Simulation summary

Calculations on Cd2InAsS2 (space group Imm2) (carriers: electrons) with full matrix elements in PBEsol, on HSE06's bands yield an electron mobility calculated with full electron–phonon matrix elements of 1400 cm²/Vs. Calculations on β-GaS (space group P63/mmc) with full matrix elements in PBEsol, on HSE06's bands yield an electron mobility calculated with full electron–phonon matrix elements of 39 cm²/Vs. Calculations on KPrCdZnS₄ (space group #156) (carriers: electrons) with full matrix elements in PBEsol, on HSE06's bands yield an electron mobility calculated with full electron–phonon matrix elements of 37 cm²/Vs. With full matrix elements in PBEsol, on HSE06's bands, we obtain for Ba₂Pd(PO₄)₂ (space group #12) (remark: not converged) an electron mobility calculated with full electron–phonon matrix elements of 1 cm²/Vs. Calculations on Rb₂O₂ (space group #71) (carriers: electrons) with full matrix elements in PBEsol, on HSE06's bands yield an electron mobility calculated with full electron–phonon matrix elements of 17 cm²/Vs. Calculations on GaAlSb₂ (space group #115) with full matrix elements in PBEsol, on HSE06's bands yield an electron mobility calculated with full electron–phonon matrix elements of 3800 cm²/Vs. With full matrix elements in PBEsol, on HSE06's bands, we obtain for MgZn3Se4 (space group I-42m) an electron mobility calculated with full electron–phonon matrix elements of 600 cm²/Vs. With full matrix elements in PBEsol, on HSE06's bands, we obtain for InGa₃N₄ (space group #186) an electron mobility calculated with full electron–phonon matrix elements of 1900 cm²/Vs. Calculations on BeSiP₂ (space group #122) (carriers: electrons) with full matrix elements in PBEsol, on HSE06's bands yield an electron mobility calculated with full electron–phonon matrix elements of 550 cm²/Vs. Calculations on CuCdZnAlTe₄ (space group #82) with full matrix elements in PBEsol, on HSE06's bands yield an electron mobility calculated with full electron–phonon matrix elements of 1400 cm²/Vs. Calculations on AlTe (space group R3m) (carriers: electrons) with full matrix elements in PBEsol, on HSE06's bands yield an electron mobility calculated with full electron–phonon matrix elements of 170 cm²/Vs. Calculations on CaGeO3 perovskite (space group Pnma) (carriers: electrons) with full matrix elements in PBEsol, on HSE06's bands yield an electron mobility calculated with full electron–phonon matrix elements of 140 cm²/Vs.